Calculated properties

Within r2SCAN+rVV10, a freestanding (101)-oriented Hf0.5Zr0.5O2 thin film 8 cation layers thick, cut from the ferroelectric orthorhombic Pca2_1 phase (P ∥ c, alternating Hf/Zr planes, 1 × (NH2⁻ on the P+ face, H⁺ on the P− face) adsorbed per 37 Å²) (remark: not checked against measurements) is found to have an average bond length of 2-fold coordinated O at the negative polar surface of 1.98 Å, an average Bader charge of O bonded to 2 cations at the negative polar face of -1.24 e, an average bond length of 3-fold coordinated O at the negative polar surface of 2.15 Å, an average Bader charge of O bonded to 3 cations at the negative polar face of -1.32 e, a mean distance from OH to its 2 neighboring cations at the surface with negative polarization charge of 2.23 Å and an avg. Bader partial charge of OH (bound to 2 cations, negative polar surface) of -0.71 e.

an unsupported (001) nanosheet comprising 8 cationic layers of m-HfO2 (P21/c) (unpassivated) was studied in r2SCAN+rVV10 (remark: not checked against measurements), where its mean bond length of surface oxygen with 2 cation neighbours equals 2.03 Å, its Bader partial charge averaged over surface oxygen atoms bridging 2 cations equals -1.28 e, its mean bond length of surface oxygen with 3 cation neighbours equals 2.04 Å, its Bader partial charge averaged over surface oxygen atoms bridging 3 cations equals -1.27 e, its mean bond length of surface oxygen with 4 cation neighbours equals 2.23 Å and its Bader partial charge averaged over surface oxygen atoms bridging 4 cations equals -1.37 e.

a free-standing (111) film of 5 cation layers cut from polar orthorhombic (Pca21) ZrO2 (polar axis c, with 1 × (O added as a peroxide) on each face per 46 Å² cell) was studied in r2SCAN+rVV10 (remark: not checked against measurements; it may have no barrier to the lower form; only metastable), where its average bond length of 2-fold coordinated O at the negative polar surface equals 2.01 Å, its average Bader charge of O bonded to 2 cations at the negative polar face equals -1.24 e, its average bond length of 3-fold coordinated O at the negative polar surface equals 2.14 Å, its average Bader charge of O bonded to 3 cations at the negative polar face equals -1.32 e, its average bond length of 4-fold coordinated O at the negative polar surface equals 2.20 Å and its average Bader charge of O bonded to 4 cations at the negative polar face equals -1.33 e.

Within r2SCAN+rVV10, a free-standing α-PbO2-type (Pbcn) TiO2(100) slab with 10 cation layers (indices defined for lattice constants 4.5, 5.5, 4.9 Å, nothing adsorbed) (remark: not checked against measurements) is found to have a mean bond length of surface oxygen with 2 cation neighbours of 1.82 Å, a Bader partial charge averaged over surface oxygen atoms bridging 2 cations of -1.04 e, a mean bond length of surface oxygen with 3 cation neighbours of 1.96 Å and a Bader partial charge averaged over surface oxygen atoms bridging 3 cations of -1.19 e.